optB88-vdW gives the (001) surface of Li2O (space group P42/mnm) (18.4 Å film) (remark: doubtful: it includes the strain energy of another functional's geometry) a surface energy γ of 1.40 J m-2.
DFT-PBEsol gives a (010) slab of monoclinic Zn$_3$SeTe$_2$ (space group No. 9) (12.6 Å film) a surface energy γ of 0.37 J m-2.
PBEsol+D3(BJ) gives a (010) slab of monoclinic Ga$_3$PAs$_2$ (space group No. 9) (17.8 Å film) (remark: doubtful: it includes the strain energy of another functional's geometry) a surface energy γ of 1.07 J m-2.
rigid-ion Morse (force field) predicts that a (110) slab of monoclinic Sr$_2$Sn$_3$O$_8$ (space group No. 12) (11.1 Å film) has a surface energy γ of 1.22 J m-2.
SevenNet-l3i5 (machine-learned potential) predicts that a (001) slab of triclinic RuAs$_3$ (space group No. 2) (19.3 Å film) has a surface energy γ of 0.80 J m-2.
PET-OMAD-S (machine-learned potential) gives a (10-10) slab of rhombohedral TiNbMo$_4$Ru$_2$ (space group No. 166) (5.1 Å film) a surface energy γ of 2.47 J m-2.
DFT-r2SCAN predicts that a (11-20) slab of rhombohedral LaPd$_2$Ga (space group No. 166) (13.1 Å film) has a surface energy γ of 1.18 J m-2.
DFT-r2SCAN predicts that the (001) surface of IrSbTe (space group P213) (9.6 Å film) has a surface energy γ of 1.05 J m-2.
DFT (LDA) predicts that the (110) surface of TaRu3Ge2 (space group P4/mmm) (8.5 Å film) (remark: doubtful: it includes the strain energy of another functional's geometry) has a surface energy γ of 1.92 J m-2.
DFT (LDA) predicts that a (10-10) slab of hexagonal Mg$_3$Y$_3$PtSi$_2$ (space group No. 189) (12.4 Å film) (remark: doubtful: it includes the strain energy of another functional's geometry) has a surface energy γ of 1.53 J m-2.
DFT-r2SCAN gives a (110) slab of orthorhombic LaInPo$_2$ (space group No. 38) (9.7 Å film) a surface energy γ of 0.40 J m-2.
PET-OMat-S (machine-learned potential) gives a (100) slab of monoclinic Pb$_2$CdSeTe$_2$ (space group No. 12) (13.0 Å film) a surface energy γ of 0.21 J m-2.
DFT-r2SCAN predicts that a (10-10) slab of hexagonal Ti$_6$MnP$_2$ (space group No. 189) (5.9 Å film) (remark: doubtful: the reference from which the result counts may be unsound) has a surface energy γ of 1.81 J m-2.
PET-OMat-S (machine-learned potential) predicts that a (10-10) slab of rhombohedral W$_6$Ag (space group No. 148) (10.3 Å film) has a surface energy γ of 2.54 J m-2.
DFT (LDA) gives a (110) slab of cubic CaMgAgGa (space group No. 216) (12.2 Å film) (remark: doubtful: it includes the strain energy of another functional's geometry) a surface energy γ of 0.87 J m-2.
HSEsol gives a (001) slab of cubic Sb$_5$Se$_8$ (space group No. 216) (11.7 Å film) (remark: doubtful: it includes the strain energy of another functional's geometry) a surface energy γ of 0.12 J m-2.